crystal & space group & system & method & work function [eV] \\
\hline
Hf3CN2(105) slab & Immm & - & r2SCAN & 2.31 \\
Y3GaN & Pm-3m & (210) surface & r2SCAN & 3.23 \\
Rh2Ba8H(100) slab & C2/m & - & r2SCAN+rVV10 & 2.45 \\
Ni3YSi2(11-21) slab & P6/mmm & - & r2SCAN & 4.04 \\
AlBa2(201) slab & C2/m & - & r2SCAN+rVV10 & 2.14 \\
InCo2Nd2(221) slab & P4/mbm & - & r2SCAN & 3.13 \\
AgPtCa2(20-1) slab & P2_1/m & - & r2SCAN & 3.01 \\
Zn2Cu6Ge(122) slab & P-1 & - & r2SCAN & 4.77 \\
HoSe2 & P4/nmm & (001) surface & r2SCAN+rVV10 & 5.24 \\
RhIrIn2 & Fm-3m & (210) surface & r2SCAN & 4.44 \\
Pt2Mo-type Ni2Mo(001) slab & Immm & without spin polarization & r2SCAN+rVV10 & 5.24 \\
VCo4Ga3 & I4/mmm & (001) surface & r2SCAN & 4.27 \\
SnCoY(201) slab & Pnma & - & r2SCAN & 3.83 \\
Ta2Cr3Si & P63/mmc & (11-20) surface, no spin & r2SCAN & 3.95 \\
Hf3Sc2N4(10-14) slab & P-3m1 & - & r2SCAN & 2.49 \\
SnPd3Sr3(021) slab & Cmcm & - & r2SCAN+rVV10 & 2.76 \\